| formula | case | functional | remark | number of free carriers per dopant atom in the host bands |
|---|---|---|---|---|
| heavily magnesium-doped 3C-SiC (F-43m) with 1.56% carbon-site substitution (7.6×10²⁰ cm⁻³) | periodic array of neutral dopants, at the undoped r2SCAN lattice, site symmetry 3m, no spin-orbit coupling | TASK on r²SCAN geometries | not checked against measurements; another form is close in energy, and other methods may prefer it; one dopant per cell can't show mixed charge states | 0.00 |
| Al-site-doped AlN (P63mc, [Y]/([Y]+[Al]) = 2.78%, N_Y = 1.3×10²¹ cm⁻³) | periodic array of neutral dopants, at the undoped r2SCAN lattice, no spin-orbit coupling | LAK on r²SCAN geometries | not checked against measurements | 0.00 |
| Ga-doped cubic ZnS (F-43m) with 1.56% of the Zn sites substituted (4.0×10²⁰ cm⁻³) | periodic array of neutral dopants, at the undoped r2SCAN lattice, no spin-orbit coupling | TASK on r²SCAN geometries | not checked against measurements; one dopant per cell can't show mixed charge states | 0.00 |
| bulk AlSb (F-43m) in which 3.12% of the aluminum sites are occupied by carbon (impurity density 5.4×10²⁰ cm⁻³) | periodic array of neutral dopants, at the undoped r2SCAN+rVV10 lattice, no spin-orbit coupling | r2SCAN | not checked against measurements; one dopant per cell can't show mixed charge states | 0.00 |